First-principles data

CaRh2In in P4/mmm was studied in DFT-r2SCAN, where its unscreened free-electron (Drude) plasma energy equals 4.81 eV, its lowest of the three principal unscreened plasma energies equals 4.58 eV, its lowest plasmon energy equals 11.94 eV, its plasmonic figure of merit −ε′/ε″ at 633 nm equals 0.39, its solar absorptivity of the opaque material equals 43 % and its visible light transmission (VLT) through a 10 nm film equals 32 %.
Cr4InAlC2 in P-6m2 was studied in DFT-r2SCAN, where its unscreened free-electron (Drude) plasma energy equals 2.32 eV, its lowest of the three principal unscreened plasma energies equals 1.00 eV, its lowest plasmon energy equals 13.03 eV, its solar absorptivity of the opaque material equals 47 %, its visible light transmission (VLT) through a 10 nm film equals 23 % and its hyperbolic spectral bandwidth Δ(ħω) equals 0.00 eV.
Within DFT-r2SCAN, CsCl-type TmZn is found to have an unscreened free-electron (Drude) plasma energy of 4.84 eV, a lowest plasmon energy of 13.34 eV, a solar absorptivity of the opaque material of 46 %, a visible light transmission (VLT) through a 10 nm film of 25 % and an average imaginary part of the interband relative permittivity (800–2500 nm) of 13.
Within DFT-r2SCAN, LaPtAu4 in R3m is found to have an unscreened free-electron (Drude) plasma energy of 3.97 eV, a lowest of the three principal unscreened plasma energies of 3.34 eV, a lowest plasmon energy of 9.84 eV, a plasmonic figure of merit −ε′/ε″ at 633 nm of 0.16, a solar absorptivity of the opaque material of 44 % and a visible light transmission (VLT) through a 10 nm film of 26 %.
Within DFT-r2SCAN, Er2ReB6 in Pbam is found to have an unscreened free-electron (Drude) plasma energy of 2.38 eV, a lowest of the three principal unscreened plasma energies of 1.34 eV, a lowest plasmon energy of 19.59 eV, a solar absorptivity of the opaque material of 56 %, a visible light transmission (VLT) through a 10 nm film of 32 % and a hyperbolic spectral bandwidth Δ(ħω) of 0.00 eV.
Zr3Bi in P4/mmm was studied in DFT-r2SCAN, where its unscreened free-electron (Drude) plasma energy equals 4.04 eV, its lowest plasmon energy equals 16.37 eV, its plasmonic figure of merit −ε′/ε″ at 633 nm equals 0.02, its solar absorptivity of the opaque material equals 41 %, its visible light transmission (VLT) through a 10 nm film equals 23 % and its hyperbolic spectral bandwidth Δ(ħω) equals 0.00 eV.
Mg6Ir3Zn in C2/m was studied in DFT-r2SCAN, where its unscreened free-electron (Drude) plasma energy equals 3.35 eV, its lowest of the three principal unscreened plasma energies equals 2.36 eV, its lowest plasmon energy equals 14.09 eV, its solar absorptivity of the opaque material equals 45 %, its visible light transmission (VLT) through a 10 nm film equals 29 % and its hyperbolic spectral bandwidth Δ(ħω) equals 0.00 eV.
Ti2Rh9Cu in P4/mmm was studied in DFT-r2SCAN, where its unscreened free-electron (Drude) plasma energy equals 5.00 eV, its lowest of the three principal unscreened plasma energies equals 4.28 eV, its lowest plasmon energy equals 9.68 eV, its plasmonic figure of merit −ε′/ε″ at 633 nm equals 0.43, its solar absorptivity of the opaque material equals 28 % and its visible light transmission (VLT) through a 10 nm film equals 11 %.
Pt3GaSi2 in P2_1/m was studied in DFT-r2SCAN, where its unscreened free-electron (Drude) plasma energy equals 4.05 eV, its lowest of the three principal unscreened plasma energies equals 3.40 eV, its lowest plasmon energy equals 19.36 eV, its solar absorptivity of the opaque material equals 43 %, its visible light transmission (VLT) through a 10 nm film equals 26 % and its hyperbolic spectral bandwidth Δ(ħω) equals 0.00 eV.
Within r2SCAN+rVV10, NaSn2As2 in R-3m is found to have an unscreened free-electron (Drude) plasma energy of 2.74 eV, a lowest of the three principal unscreened plasma energies of 1.96 eV, a lowest plasmon energy of 0.64 eV, an interband transition threshold of 0.82 eV, a transparency window width above the plasmon energy of 0.18 eV and a solar absorptivity of the opaque material of 59 %.
Ni4RhPt in P4/mmm was studied in DFT-r2SCAN, where its unscreened free-electron (Drude) plasma energy equals 6.80 eV, its lowest of the three principal unscreened plasma energies equals 5.98 eV, its plasmonic figure of merit −ε′/ε″ at 633 nm equals 0.81, its solar absorptivity of the opaque material equals 25 %, its visible light transmission (VLT) through a 10 nm film equals 18 % and its hyperbolic spectral bandwidth Δ(ħω) equals 0.00 eV.
Within DFT-r2SCAN, Pd3Ge in Immm is found to have an unscreened free-electron (Drude) plasma energy of 6.12 eV, a lowest of the three principal unscreened plasma energies of 5.74 eV, a lowest plasmon energy of 11.90 eV, a plasmonic figure of merit −ε′/ε″ at 633 nm of 0.64, a solar absorptivity of the opaque material of 36 % and a visible light transmission (VLT) through a 10 nm film of 35 %.